Calculated properties

According to r2SCAN+D3(BJ), orthorhombic LiInSSe (space group I2_12_12_1) (remark: without LO-TO splitting) has a highest phonon wavenumber at q = 0 (without LO–TO splitting) of 374 1/cm.

According to PBEsol, orthorhombic Cs2PtCl2Br2 (space group Pmm2) (-3% equibiaxial strain in (001), other strain components zero) (remark: without LO-TO splitting) has a highest phonon wavenumber at q = 0 (without LO–TO splitting) of 315 1/cm.

According to PBEsol, Li2InGaSeTe3 (space group P1) (at 6 GPa) (remark: without LO-TO splitting) has a highest phonon wavenumber at q = 0 (without LO–TO splitting) of 385 1/cm.

At the PBEsol level, monoclinic Na3La3S3Te2Se (space group Cm) (remark: without LO-TO splitting) shows a highest phonon wavenumber at q = 0 (without LO–TO splitting) of 222 1/cm.

At the PET-OMat-S (machine-learned potential) level, Ti8Fe2ZnCd (space group I4/mmm) (+0.75% uniaxial strain along [001]) (remark: without LO-TO splitting) shows a highest phonon wavenumber at q = 0 (without LO–TO splitting) of 328 1/cm.

According to r2SCAN, rhombohedral InGaMgO4 (space group R3m) (remark: without LO-TO splitting) has a highest phonon wavenumber at q = 0 (without LO–TO splitting) of 672 1/cm.

At the PBEsol level, FeNi2Te4 (space group C2/m) (at 10 GPa) (remark: without LO-TO splitting) shows a highest phonon wavenumber at q = 0 (without LO–TO splitting) of 255 1/cm.

According to HSE06+D3(BJ), rhombohedral HfSn2S6 (space group R-3) (1.5 GPa) (remark: without LO-TO splitting) has a highest phonon wavenumber at q = 0 (without LO–TO splitting) of 350 1/cm.